crystal & system & theory & remark & ⁶⁷Zn quadrupole coupling constant (C_Q) [MHz] & asymmetry η$_Q$ of the quadrupole coupling tensor \\
\hline
amorphous InGaZnO4 of low density (5.24 g/cm³) & Zn atom (bonded to 4 O at 1.94 to 2.00 Å), defect-free, quenched sample 5 & r2SCAN meta-GGA & such values missed their lab check; a learned potential made the glass & -10.2 & 0.29 \\